Simulation summary

1. Pd [Fm-3m], Sb substituting for Pd, 1 in 27: HSE density of states N(E) averaged over approximately E_F ± 0.4 eV 1.153 states/eV per atom
2. (112̄0) CsPo surface [P6₃/mmc, #194], 12.4 Å thick film: PBEsol+D3 surface energy per unit area 0.31 J/m²
3. (112̄0) Mg₂LaZn₂Sn₂ surface [R3̄m, #166], 9.4 Å thick film: GGA-PBEsol calculated band-gap energy 0.00 eV
4. (010) PbCuF₄ surface [C2/m, #12], 5.7 Å thick film: GGA-PBEsol (remark: doubtful: the cells may differ in a second way, such as a distortion that only some of them made, so their differences needn't come from the stated change) electron affinity 5.93 eV
5. Pt₃Ge₂Si₂ [P1̄, #2]: r²SCAN density of states N(E) averaged over approximately E_F ± 0.4 eV 0.285 states/eV per atom
6. ordered BeCl₁.₅I₀.₅ [Cm, #8], copper substitutional on beryllium (Cu_Be), substituted fraction x = 1/12: r²SCAN+D3(BJ) length of lattice vector a 11.90 angstrom, lattice parameter b 5.452 angstrom, unit-cell parameter c 5.415 angstrom, average distance from the dopant site to its 3 nearest neighbors 2.251 angstrom, relative variation of the volume per atom 1.248 %
7. (100) Ag₇Cu surface [Cmmm, #65], 15.5 Å thick film: HSE workfunction 4.10 eV
8. InCrBF₆ [P1, #1], oxygen substitutional on fluorine (O_F) (site 4 of 6), 16.7% O-doped: GGA-PBEsol net spin magnetization integrated over the cell 3 μB, maximum spin magnetic moment on a single atom 2.550 μB
9. HfSeTe [C2/m, #12], 2D form, 1-layer slab: MS0 ionization potential (IP) 4.97 eV
10. Cd₂Zn₃S₃Se₂ [Imm2, #44]: PET-OMAD-S+D3(BJ) (machine-learned potential) mean atomic volume 21.9 Å3/atom
11. Mg₂NiCu₃ [R3̄m, #166], aluminum substitutional on magnesium (Al_Mg), substituted fraction x = 1/8: GGA-PBEsol density of states N(E) averaged over approximately E_F ± 0.4 eV 0.393 states/eV per atom
12. Fe₅Co₂Rh [I4/mmm, #139]: PBEsol+DMFT calculated band-gap energy 0.00 eV
13. Pd₃PtNi₆ [Pm, #6]: r²SCAN mean atomic volume 12.6 Å3/atom
14. Sc₅SiTe₅ [C2/m, #12]: HSE calculated band-gap energy 0.00 eV
15. cubic Nb₃Sn, silver substitutional on niobium (Ag_Nb), substituted fraction x = 1/24: r²SCAN density of states N(E) averaged over approximately E_F ± 0.4 eV 0.893 states/eV per atom
16. (110) ZrAgAl surface [I4mm, #107], 10.7 Å thick film: LDA density of states N(E) averaged over approximately E_F ± 0.2 eV 0.661 states/eV per atom